Task: estimate the DFT-PBEsol result for neutral zirconium on the lanthanum site (ZrLa) in rhombohedral lanthanum zirconium oxide (La₆ZrO₁₂) (R-3, #148) (38-atom cell, from the pure elements).
Answer: formation energy E_f -2.16 eV